According to r2SCAN+rVV10, CsBr3 (Pnma) (no spin) has a bulk modulus B0 of 12 GPa.